Calculated properties

| compound | case | functional | remark | result |
|---|---|---|---|---|
| O_i in a stack of amorphous Al2O3 between Mo(110) electrodes at 6.2 excess O per square nanometre | interface 1, 6.2 Å from the electrode's outer plane, in the amorphous Al2O3 film, 8.9×10¹³ /cm² | HSE06 | one site in one model; includes a wider rearrangement of the stack; a lone defect's would differ; only one void was searched; not checked against measurements | formation energy at the electrode's Fermi level (against O2 molecules) -3.22 eV |
| single missing O atom in a stack of amorphous HfO2 between two TiN(111) electrodes with 5.2 further O atoms per nm² | site in the amorphous HfO2 film with 4 Hf bonds, 9.4 Å from the electrode's outermost plane at interface 1, 8.6×10¹³ cm⁻² | LAK | one site in one model; includes a wider rearrangement of the stack; not checked against measurements | formation energy at the electrode's Fermi level (against O2 molecules) 4.12 eV; scavenging energy to move this site's O into the electrode (negative if favourable) (between the electrode's inner atoms) 5.50 eV; scavenging energy to move this site's O into the electrode (negative if favourable) (in a vacancy of N that the electrode already has) -0.67 eV; energy to move this site's O to the nearer interface (negative if favourable) -1.81 eV |